Computed values

At the r2SCAN+rVV10 level, trigonal CuScTi₂S₆ (P3̄1m) shows a formation energy from the elements of -1.5 eV per atom.
According to DFT-PBE, monoclinic Cs₃CuF₆ (C2/m) has a formation energy from the elements of -2.3 eV per atom.
According to r2SCAN+U, triclinic Tl₂Ba₃Fe₃O₁₂ (P1) has a formation energy from the elements of -1.8 eV per atom.
According to DFT-r2SCAN, K2In4O7 (P-31m) has a formation energy from the elements of -1.8 eV per atom.
At the DFT-r2SCAN level, orthorhombic PbAuF₃ (Pnma) shows a formation energy from the elements of -1.7 eV per atom.
At the DFT-r2SCAN level, monoclinic Tl₂TiS₃ (P2₁/m) shows a formation energy from the elements of -1.0 eV per atom.
At the DFT-r2SCAN level, Li3OF (P63/mmc) shows a formation energy from the elements of -2.4 eV per atom.
At the r2SCAN+rVV10 level, rhombohedral Mn₂PtGa₂ (R3̄m) shows a formation energy from the elements of -0.4 eV per atom.
According to DFT-r2SCAN, Li2CeN2 (P-3m1) has a formation energy from the elements of -1.1 eV per atom.
At the r2SCAN+rVV10 level, RbAuBr3Cl (P21) shows a formation energy from the elements of -0.9 eV per atom.
At the DFT-r2SCAN level, SrRuP (P4/nmm) (no spin) shows a formation energy from the elements of -1.0 eV per atom.
According to r2SCAN+rVV10, monoclinic KPd₃Br₇ (P2) has a formation energy from the elements of -0.6 eV per atom.
According to DFT-r2SCAN, K2NaTiF6 (Fm-3m) has a formation energy from the elements of -3.4 eV per atom.
According to r2SCAN+rVV10, Hg3Re2O8 (P-1) has a formation energy from the elements of -1.3 eV per atom.
At the r2SCAN+rVV10 level, orthorhombic NaV₂HSe₂ (Amm2) shows a formation energy from the elements of -0.9 eV per atom.
According to r2SCAN+D4, triclinic sulfur tetrachloride (P1̄) has a formation energy from the elements of -0.3 eV per atom.